DFT results

Q: What does GGA-PBE give for HfNb<sub>2</sub>CN<sub>2</sub> (P-3m1)?
A: The formation energy per atom is -1.2 eV per atom.

Task: estimate the LDA result for the (10-10) facet of CoPd (P-3m1) (4.5 Å film).
Answer: DOS near E<sub>F</sub> (about ±0.2 eV) 1.230 states/eV per atom, spin polarisation near the Fermi level -63.96 % and max. atomic spin moment m<sub>s</sub> 1.870 μ_B